Simulation summary

- tetragonal LiNdMnGe2 (space group I-4m2): DFT-r2SCAN ΔEf -0.6 eV/atom
- V3N2 (space group I4/mmm): DFT-PBE ΔEf -0.9 eV/atom
- orthorhombic Ac2Mn2O7 (space group Cmcm): DFT-r2SCAN ΔEf -2.9 eV/atom
- tetragonal Rb2Fe2O5 (space group P4/nmm): r²SCAN+U ΔEf -1.4 eV/atom
- CaYCo10 (space group P6/mmm): DFT-r2SCAN ΔEf 0.0 eV/atom
- rhombohedral PbGeO3 (space group R-3): DFT-r2SCAN ΔEf -1.6 eV/atom
- orthorhombic ordered Cs0.2K0.8Br (space group Immm): DFT-r2SCAN ΔEf -2.0 eV/atom
- orthorhombic S8O (space group Pca21): rev-vdW-DF2 ΔEf -0.1 eV/atom
- triclinic Sr2YRuO6 (space group P1): DFT-r2SCAN ΔEf -2.7 eV/atom
- trigonal AgGaSeS (space group P32): DFT-PBE ΔEf -0.4 eV/atom
- orthorhombic Sr2Bi2Fe4O11 (space group Amm2): DFT-r2SCAN ΔEf -1.9 eV/atom
- hexagonal Ba2CrOsO6 (space group P63mc): PBE+U ΔEf -2.4 eV/atom
- orthorhombic Y2S3 (space group Pnma): DFT-r2SCAN ΔEf -2.4 eV/atom [experiment: Y2S3 (P21/m): formation enthalpy -1180 kJ/mol (298 K)]
- hexagonal ZrAuAl (space group P63/mmc): DFT-r2SCAN ΔEf -0.7 eV/atom
- hexagonal Ba2FeReO6 (space group P63mc): DFT-r2SCAN ΔEf -2.4 eV/atom
- monoclinic TlYF6 (space group P21/m): DFT-r2SCAN ΔEf -3.2 eV/atom
- monoclinic TlRu2O4(PO4) (space group C2): DFT-r2SCAN ΔEf -1.4 eV/atom
- orthorhombic YCuO3 (space group Pnma): DFT-r2SCAN ΔEf -2.3 eV/atom
- monoclinic As2Te6Cl4 (space group C2): r²SCAN+D4 ΔEf -0.3 eV/atom
- trigonal ScVO4 (space group P3112): DFT-r2SCAN ΔEf -3.0 eV/atom
- monoclinic NaNbV2O8 (space group C2/m): r²SCAN+rVV10 ΔEf -2.6 eV/atom
- rhombohedral Na2FeRuO6 (space group R3): DFT-r2SCAN ΔEf -1.4 eV/atom
- monoclinic Rb4PdSn4 (space group C2/c): DFT-PBE ΔEf -0.3 eV/atom
- trigonal ZnZr(BO3)2 (space group P-31c): DFT-PBE ΔEf -2.5 eV/atom